DFT results

[DFT-r2SCAN] single Be atom inserted into an amorphous SiCN:H network with 39 at.% H, charge 0, mean over cells (remark: the glass is a bond-switching model): Bader charge of Be (at the transition state of migration) = 1.67 e, net spin moment (at the transition state of migration) = 0 μB, distance from Be to its nearest atom (at the transition state of migration) = 1.42 Å, strain energy of the glass (at the transition state of migration) = 5.97 eV